Calculated properties

crystal	case	functional	remark	result
gaseous Pt(OH)(Me-amd)	name: (N,N'-dimethylacetamidinato)(hydroxo)platinum	G0W0@ωB97X-D3(BJ)//ωB97X-D3(BJ)	not checked against measurements	IE of occupied level 19, numbered from the top with degenerate levels merged 18.0 eV; IE of occupied level 20, numbered from the top with degenerate levels merged 21.6 eV; IE of occupied level 21, numbered from the top with degenerate levels merged 23.6 eV; IE of occupied level 22, numbered from the top with degenerate levels merged 24.4 eV; IE of occupied level 23, numbered from the top with degenerate levels merged 27.1 eV; IE of occupied level 24, numbered from the top with degenerate levels merged 29.0 eV
gaseous Mo(acac)3	name: tris(acetylacetonato)molybdenum	G0W0@ωB97X-D3(BJ)//ωB97X-D3(BJ)	not checked against measurements	IE of occupied level 19, numbered from the top with degenerate levels merged 15.0 eV; IE of occupied level 20, numbered from the top with degenerate levels merged 15.9 eV; IE of occupied level 21, numbered from the top with degenerate levels merged 16.1 eV; IE of occupied level 22, numbered from the top with degenerate levels merged 16.3 eV; IE of occupied level 23, numbered from the top with degenerate levels merged 17.1 eV; IE of occupied level 24, numbered from the top with degenerate levels merged 17.7 eV
gaseous MoO(Me-amd)2	name: bis(N,N'-dimethylacetamidinato)oxomolybdenum	G0W0@ωB97X-D3(BJ)//ωB97X-D3(BJ)	not checked against measurements	IE of occupied level 19, numbered from the top with degenerate levels merged 16.4 eV; IE of occupied level 20, numbered from the top with degenerate levels merged 17.3 eV; IE of occupied level 21, numbered from the top with degenerate levels merged 21.2 eV; IE of occupied level 22, numbered from the top with degenerate levels merged 23.0 eV; IE of occupied level 23, numbered from the top with degenerate levels merged 23.9 eV; IE of occupied level 24, numbered from the top with degenerate levels merged 25.9 eV
gaseous MoPhF5	name: pentafluoro(phenyl)molybdenum	G0W0@ωB97X-D3(BJ)//ωB97X-D3(BJ)	not checked against measurements	IE of occupied level 19, numbered from the top with degenerate levels merged 20.2 eV; IE of occupied level 20, numbered from the top with degenerate levels merged 24.2 eV; IE of occupied level 21, numbered from the top with degenerate levels merged 27.0 eV; IE of occupied level 22, numbered from the top with degenerate levels merged 35.9 eV; IE of occupied level 23, numbered from the top with degenerate levels merged 36.6 eV
gaseous RuCpH(CO)2	name: dicarbonyl(cyclopentadienyl)hydridoruthenium	G0W0@ωB97X-D3(BJ)//ωB97X-D3(BJ)	not checked against measurements	IE of occupied level 19, numbered from the top with degenerate levels merged 27.6 eV; IE of occupied level 20, numbered from the top with degenerate levels merged 34.2 eV
gaseous IrOBr2	name: dibromooxoiridium	G0W0@ωB97X-D3(BJ)//ωB97X-D3(BJ)	not checked against measurements	IE of occupied level 19, numbered from the top with degenerate levels merged 29.8 eV; IE of occupied level 20, numbered from the top with degenerate levels merged 30.7 eV
gaseous Mo(CO)5(py)	name: pentacarbonyl(pyridine)molybdenum	G0W0@ωB97X-D3(BJ)//ωB97X-D3(BJ)	not checked against measurements	IE of occupied level 19, numbered from the top with degenerate levels merged 17.6 eV; IE of occupied level 20, numbered from the top with degenerate levels merged 18.3 eV; IE of occupied level 21, numbered from the top with degenerate levels merged 18.5 eV; IE of occupied level 22, numbered from the top with degenerate levels merged 18.8 eV; IE of occupied level 23, numbered from the top with degenerate levels merged 21.4 eV; IE of occupied level 24, numbered from the top with degenerate levels merged 25.1 eV
gaseous SnCl2(NEtMe)	name: dichloro(ethylmethylamido)tin	G0W0@ωB97X-D3(BJ)//ωB97X-D3(BJ)	not checked against measurements	IE of occupied level 19, numbered from the top with degenerate levels merged 16.7 eV; IE of occupied level 20, numbered from the top with degenerate levels merged 17.2 eV; IE of occupied level 21, numbered from the top with degenerate levels merged 17.5 eV; IE of occupied level 22, numbered from the top with degenerate levels merged 20.3 eV; IE of occupied level 23, numbered from the top with degenerate levels merged 22.7 eV; IE of occupied level 24, numbered from the top with degenerate levels merged 23.6 eV
gaseous Mo(EtCp)2H2	name: bis(ethylcyclopentadienyl)dihydridomolybdenum	G0W0@ωB97X-D3(BJ)//ωB97X-D3(BJ)	not checked against measurements	IE of occupied level 19, numbered from the top with degenerate levels merged 20.2 eV; IE of occupied level 20, numbered from the top with degenerate levels merged 22.3 eV; IE of occupied level 21, numbered from the top with degenerate levels merged 24.5 eV; IE of occupied level 22, numbered from the top with degenerate levels merged 26.8 eV
gaseous Hf(NMe2)3(NEtMe)	name: tris(dimethylamido)(ethylmethylamido)hafnium	G0W0@ωB97X-D3(BJ)//ωB97X-D3(BJ)	not checked against measurements	IE of occupied level 19, numbered from the top with degenerate levels merged 19.6 eV; IE of occupied level 20, numbered from the top with degenerate levels merged 21.2 eV; IE of occupied level 21, numbered from the top with degenerate levels merged 22.5 eV; IE of occupied level 22, numbered from the top with degenerate levels merged 23.8 eV; IE of occupied level 23, numbered from the top with degenerate levels merged 26.8 eV; IE of occupied level 24, numbered from the top with degenerate levels merged 39.1 eV
gaseous Cu(OH)(iPr-amd)	name: (N,N'-diisopropylacetamidinato)(hydroxo)copper	G0W0@ωB97X-D3(BJ)//ωB97X-D3(BJ)	not checked against measurements	IE of occupied level 19, numbered from the top with degenerate levels merged 12.5 eV; IE of occupied level 20, numbered from the top with degenerate levels merged 12.5 eV; IE of occupied level 21, numbered from the top with degenerate levels merged 12.5 eV; IE of occupied level 22, numbered from the top with degenerate levels merged 12.7 eV; IE of occupied level 23, numbered from the top with degenerate levels merged 12.8 eV; IE of occupied level 24, numbered from the top with degenerate levels merged 12.9 eV
gaseous Hf(NMe2)3(OiPr)	name: tris(dimethylamido)(isopropoxo)hafnium	G0W0@ωB97X-D3(BJ)//ωB97X-D3(BJ)	not checked against measurements	IE of occupied level 19, numbered from the top with degenerate levels merged 39.3 eV
gaseous HfMe(NMe2)2	name: bis(dimethylamido)(methyl)hafnium	G0W0@ωB97X-D3(BJ)//ωB97X-D3(BJ)	not checked against measurements	IE of occupied level 19, numbered from the top with degenerate levels merged 27.1 eV; IE of occupied level 20, numbered from the top with degenerate levels merged 39.2 eV
gaseous MoCl2(OEt)	name: dichloro(ethoxo)molybdenum	G0W0@ωB97X-D3(BJ)//ωB97X-D3(BJ)	not checked against measurements	IE of occupied level 19, numbered from the top with degenerate levels merged 21.2 eV; IE of occupied level 20, numbered from the top with degenerate levels merged 24.3 eV; IE of occupied level 21, numbered from the top with degenerate levels merged 24.8 eV; IE of occupied level 22, numbered from the top with degenerate levels merged 31.0 eV
gaseous Fe(chd)(CO)2	name: dicarbonyl(1,3-cyclohexadiene)iron	G0W0@ωB97X-D3(BJ)//ωB97X-D3(BJ)	not checked against measurements; a ground state's spin is unsure	IE of occupied level 19, numbered from the top with degenerate levels merged 18.7 eV; IE of occupied level 20, numbered from the top with degenerate levels merged 19.8 eV; IE of occupied level 21, numbered from the top with degenerate levels merged 23.2 eV; IE of occupied level 22, numbered from the top with degenerate levels merged 23.9 eV; IE of occupied level 23, numbered from the top with degenerate levels merged 26.3 eV; IE of occupied level 24, numbered from the top with degenerate levels merged 34.3 eV
gaseous Ru(O2CH)2	name: bis(formato)ruthenium	G0W0@ωB97X-D3(BJ)//ωB97X-D3(BJ)	not checked against measurements	IE of occupied level 19, numbered from the top with degenerate levels merged 34.0 eV